DFT results

PtSTe (P3m1) was studied in PBE+D3(BJ), where its atomic volume equals 20.1 Å^3/atom. ordered WSe0.25Te1.75 (No. 6) (+1.5% isotropic strain within the (001) plane) was studied in PBE+D3(BJ), where its atomic volume equals 24.5 Å^3/atom.